formula  symmetry  method  result
PbCuF5  C2/c  hybrid DFT (HSE06)  computed minimum direct band gap 1.49 eV; computed band gap including spin-orbit coupling 1.47 eV
KEu(NH2)4  C2/c  hybrid DFT (HSE06)  computed minimum direct band gap 2.50 eV
C16H14N2O  P21/m  hybrid DFT (HSE06)  computed minimum direct band gap 2.41 eV; computed band gap including spin-orbit coupling 2.42 eV
C9H9N3O5  P21  hybrid DFT (HSE06)  computed minimum direct band gap 3.24 eV; computed band gap including spin-orbit coupling 3.22 eV
SrMgBe2F8  C2/m  hybrid DFT (HSE06)  computed minimum direct band gap 9.20 eV; computed band gap including spin-orbit coupling 9.20 eV
Ca8N4S  F-43m  hybrid DFT (HSE06)  computed minimum direct band gap 1.32 eV; computed band gap including spin-orbit coupling 1.32 eV
InGeBr3  Cmcm  hybrid DFT (HSE06)  computed minimum direct band gap 2.47 eV; computed band gap including spin-orbit coupling 2.36 eV
Fe2O2(TeO3)  P21/c  hybrid DFT (HSE06)  computed minimum direct band gap 3.56 eV; computed band gap including spin-orbit coupling 3.40 eV
CsNa2YCl6  R3  hybrid DFT (HSE06)  computed minimum direct band gap 6.61 eV; computed band gap including spin-orbit coupling 6.52 eV
BaTe3S6  Cmc21  hybrid DFT (HSE06)  computed minimum direct band gap 1.28 eV; computed band gap including spin-orbit coupling 0.95 eV; computed lowest direct bandgap including spin-orbit interaction 1.19 eV
Ba2RhPaO6  Fm-3m  hybrid DFT (HSE06)  computed minimum direct band gap 3.86 eV; computed band gap including spin-orbit coupling 3.75 eV; computed lowest direct bandgap including spin-orbit interaction 3.84 eV
Sr2CuReO6  C2/m  hybrid DFT (HSE06)  computed minimum direct band gap 1.07 eV; computed band gap including spin-orbit coupling 0.96 eV; computed lowest direct bandgap including spin-orbit interaction 0.96 eV